Simulation summary

We ran PET-OMat-S (machine-learned potential) on Ba4RhAu (P4/mmm) and found that its single-crystal elastic constant C11 is 32.51 GPa, its single-crystal elastic constant C12 is 29.65 GPa, its single-crystal elastic constant C13 is 10.05 GPa, its single-crystal elastic constant C33 is 49.64 GPa, its single-crystal elastic constant C44 is -3.76 GPa and its highest phonon frequency at q = 0 for the cell used in the calculation is 102.1 1/cm.